Simulation summary

1. amorphous mixed oxide of indium, gallium and zinc in the atomic proportions 5:1:6, In atom (bonded to 5 O; 2.96 Å from the defect) at an O vacancy holding two H (charge 0; as two H on metals; the missing O was bonded to 1 In and 2 Zn; nearest metals Zn at 1.9 Å, In at 2.1 Å, Zn at 2.1 Å, Zn at 2.8 Å and Zn at 3.0 Å): r²SCAN (remark: such values missed their lab check, which had only other elements; a learned potential made the glass; includes a lasting rearrangement of the glass) quadrupole coupling C_Q of ¹¹⁵In -171 MHz, field-gradient asymmetry η 0.57
2. ordered Hf₀.₅Zr₀.₅O₂ [Pc], O vacancy adjacent to Sr at the Hf position (V_O–Sr_Hf), polar orthorhombic phase, Hf and Zr in alternate (001) planes, charge -2, on the O site with 2 Hf at 2.04 to 2.13 Å and 1 Zr at 2.17 Å, atom: Sr with 7 O at 2.34 to 2.96 Å, part of the defect: r²SCAN ΔSCF (remark: such values missed their lab check, which had only other elements) core-level Sr 3d binding-energy shift (relative to Sr on Hf's site at charge -2) 0.16 eV, initial-state part of the Sr 3d shift (relative to Sr on Hf's site at charge -2) 0.43 eV, final-state (screening) part of the Sr 3d shift (relative to Sr on Hf's site at charge -2) -0.27 eV
3. amorphous InGaZnO4 (cooled at 270 K/ps), H on metal at an O vacancy holding one H (charge -1; with two electrons trapped on metals): HSE06 on r²SCAN geometries (remark: such values missed their lab check, which had only other elements; a learned potential made the glass; most sites may ionize in a larger cell; some sites aren't minima in HSE06; some sites include a lasting rearrangement of the glass; most sites are probably less stable than at charge +1) size of the quadrupole coupling C_Q of ²H (mean over 26 sites) 0.069 MHz, size of the quadrupole coupling C_Q of ²H (lowest of 26 sites) 0.040 MHz, size of the quadrupole coupling C_Q of ²H (highest of 26 sites) 0.103 MHz, scatter (1σ) of the size of the quadrupole coupling C_Q of ²H (over 26 sites) 0.018 MHz, size of the quadrupole coupling C_Q of ²H (mean over the 4 sites where it's bonded to 1 Ga and 1 Zn) 0.071 MHz
4. zinc-blende ZnSe [F-43m], As on Se's site, net spin 1 μB at charge 0 and 0 μB at charge -1: HISS + one-dimensional multiphonon theory with HSE06 coupling (remark: the carrier changes its orbital on the way; from an extrapolated curve; near or past the s-wave limit, so it only shows fast capture; such values missed their lab check badly, and real capture can be far faster) direct multiphonon capture cross-section at 300 K (hole capture at charge -1) 4.8e-14 cm²
5. zinc-blende SiGe [F-43m], Sb on Si's site next to interstitial O, an ordered alloy, charge -1: r²SCAN (remark: such values missed their lab check; one k-point can split like atoms by about 0.3 eV) initial-state Ge 2p binding-energy shift from the perfect crystal (mean over 2 atoms 3.7 Å from the defect's centre, the higher in value of 2 sorts there) -0.51 eV, initial-state Ge 2p binding-energy shift from the perfect crystal (one atom 3.9 Å from the defect's centre) -0.07 eV, initial-state Si 2p binding-energy shift from the perfect crystal (one atom 4.1 Å from the defect's centre) -0.15 eV, initial-state Si 2p binding-energy shift from the perfect crystal (one atom 5.0 Å from the defect's centre) -0.07 eV, initial-state Ge 2p binding-energy shift from the perfect crystal (mean over 2 atoms 5.0 Å from the defect's centre) -0.64 eV, initial-state Si 2p binding-energy shift from the perfect crystal (mean over 2 atoms 5.1 Å from the defect's centre) -0.08 eV
6. SnCl₂ + SiH(CH₃)₃ → SnHCl + SiCl(CH₃)₃ (gas-phase ligand exchange): ωB97M-V//ωB97X-D3(BJ) (remark: not checked against measurements) reaction enthalpy at 298 K 30.7 kJ/mol, Gibbs energy of reaction at 100 °C and 1 bar 30.7 kJ/mol, Gibbs energy of reaction at 200 °C and 1 bar 30.5 kJ/mol, Gibbs energy of reaction at 300 °C and 1 bar 30.2 kJ/mol, Gibbs energy of reaction at 400 °C and 1 bar 29.9 kJ/mol
7. amorphous HfO₂ with 6.7 F atoms/nm², surface F atom (bonded to Hf; accepting an H bond from O; 1.6 Å below the adsorbate-free surface's top heavy atom) beside intact adsorbed EtOH, coverage 0.84 per nm²: r²SCAN+rVV10 (remark: one small patch, and a learned potential made the glass; the surface is metastable, as it has a lower form; a bond of the surface opens) bond length F-Hf 1.98 Å, hydrogen-bond length from H to its acceptor (accepted from O) 1.65 Å
8. beta-Si3N4 [P63/m], Hf on Si's site next to a vacancy of N, on the N site with 3 Si neighbours at a mean 1.73 Å, net spin 1 μB at charge +2 and 0 μB at charge +1: r²SCAN (remark: one charge is never the lowest (negative U); one charge would lose its carrier to a band) mass-weighted displacement ΔQ between the charge states (+2/+1) 4.64 amu^½ Å, largest displacement of an atom between the charge states (+2/+1) 0.73 Å